We ran PBEsol ΔSCF on r2SCAN+rVV10 geometries on a Cl atom (bonded to Al, and to Hf of the surface; one of 2 alike) of intact adsorbed AlCl3 on hydroxylated monoclinic HfO2(-111), with 2.3 terminal OH and 2.3 bridging OH per nm² (coverage 0.76 per nm²) (remark: not checked against measurements) and found that its Cl 2p3/2 binding energy minus that of Cl bonded to Al in gaseous AlCl₃ is -2.62 eV.

When the reaction Al(dmae)* + F* + Hdmae(g) → Al(dmae)2* + HF(g) (dmae = 2-dimethylaminoethoxide) at a top Al atom (originally bonded to 3 O and 3 F) on fluorinated α-Al2O3(0001), with 15.3 F per nm² (1.37 nm² cell) is calculated with ωB97M-V//r2SCAN+rVV10 (remark: not checked against measurements; a state may be metastable), the ΔE of ligand uptake is 0.37 eV.

We ran rev-vdW-DF2 on ZrNCl (β form, freestanding monolayer) with N in place of one Cl atom (remark: not checked against measurements) and found that its formation energy when neutral (from N2 gas and Cl2 gas) is 4.55 eV.

When an I atom (bonded to C, and to 2 Mo of the surface) of intact adsorbed EtI on Mo(110)-(2×1) with 0.5 ML of O in threefold hollow sites (adsorbed at an areal density of 0.89/nm²) is calculated with PBEsol ΔSCF on r2SCAN+rVV10 geometries (remark: not checked against measurements), the core-level I 3d5/2 binding-energy shift (relative to I bonded to C in gaseous EtI, after adding the adsorbate-free surface's work function) is -0.73 eV.